Q: What does MACE-MPA-0 (machine-learned potential) give for tetragonal YNiCdSi2 in #119?
A: The V/N is 18 Å3/atom.

Q: What does DFT-HSE06 give for cubic Zr3Si in #223?
A: The V/N is 20 Å3/atom.

Q: What does HISS give for orthorhombic ZrTa2C in #65 (biaxial ε∥ = +1%, (001) plane)?
A: The V/N is 16 Å3/atom.

Task: estimate the SevenNet-l3i5+D3(BJ) (machine-learned potential) result for tetragonal Sr4CaS5 in #139.
Answer: V/N 26 Å3/atom

Q: What does DFT-r2SCAN give for tetragonal Pt5InP in #123?
A: The V/N is 16 Å3/atom.

Task: estimate the PET-OMAD-S (machine-learned potential) result for monoclinic Zn2Al in #12 (remark: doubtful: it relaxed to a cell whose proportions differ from the given one's by over 8%).
Answer: V/N 15 Å3/atom

Task: estimate the DFT-PBEsol result for Ca2Pd in I4/mmm.
Answer: V/N 27 Å3/atom

Q: What does DFT-PBEsol give for tetragonal BeZnSnPbP4 in #82?
A: The V/N is 21 Å3/atom.

Task: estimate the GAM result for Pb4SSe2Te in P-4m2.
Answer: V/N 44 Å3/atom

Task: estimate the DFT-HSE06 result for monoclinic PbSi5 in #12 (biaxial ε∥ = +1.2%, (001) plane).
Answer: V/N 23 Å3/atom

Q: What does DFT-PBEsol give for orthorhombic Ti4PtZn in #65?
A: The V/N is 16 Å3/atom.

Q: What does PET-OMAD-S (machine-learned potential) give for trigonal Mo3IrRhAl3 in #156?
A: The V/N is 15 Å3/atom.

Q: What does DFT-PBEsol give for trigonal LiNaAg2Se2 in #164?
A: The V/N is 20 Å3/atom.

Task: estimate the mBEEF result for tetragonal RuPt2CuAl2 in #115.
Answer: V/N 16 Å3/atom

Q: What does GAM give for monoclinic Si2S3O in #5?
A: The V/N is 21 Å3/atom.

Task: estimate the LDA+U result for cubic Ba2FeTaO6 (barium iron tantalate) in #225 (remark: not the ground state).
Answer: V/N 13 Å3/atom

Q: What does PET-OMat-S (machine-learned potential) give for orthorhombic Sc2InGaN4 in #38?
A: The V/N is 14 Å3/atom.

Q: What does DFT-r2SCAN give for tetragonal Sn4GeSe5 in #79?
A: The V/N is 27 Å3/atom.

Q: What does DFT-PBEsol give for InGa5BN7 in R3m?
A: The V/N is 11 Å3/atom.

Task: estimate the DFT-r2SCAN result for monoclinic CsKAg2ZrS4 in #3 (biaxial ε∥ = +2.4%, (010) plane).
Answer: V/N 29 Å3/atom

Task: estimate the DFT-PBEsol result for cubic Sc2AlIn in #225.
Answer: V/N 20 Å3/atom

Q: What does HISS give for SnSi3 in R3m?
A: The V/N is 23 Å3/atom.

Q: What does DFT-HSE06 give for monoclinic YScBi2O8 in #3?
A: The V/N is 13 Å3/atom.

Task: estimate the BLYP result for orthorhombic ZrTi3C4 in #65.
Answer: V/N 11 Å3/atom